{"formula": "Al(CH3)2Cl adsorbed on Al/Rh-terminated RhAl(110) precovered with 3.0 PF3 per nm²", "case": "1.01 nm² cell", "xc": "rev-vdW-DF2", "d(Al_ads–Rh_surf), shortest [Å]": 2.52, "minimum Al-Al bond length between adsorbate and surface [Å]": 2.91, "d(C_ads–Rh_surf), shortest [Å]": 2.24, "d(Cl_ads–Al_surf), shortest [Å]": 2.55, "longest Al-C bond length in the adsorbate [Å]": 2.42, "aluminum–chlorine bond length in the adsorbate [Å]": 2.27}